Computed values

Task: estimate the DFT-r2SCAN result for a (010)-oriented surface of Ag1 Au1 Cu2 Sn2 (#63) (12.6 Å thick layer).
Answer: average distance from each atom to its closest neighbor 2.685 Å, separation of the film's two opposite outermost atomic planes 10.20 Å and minimum atomic pair distance r_min 2.602 Å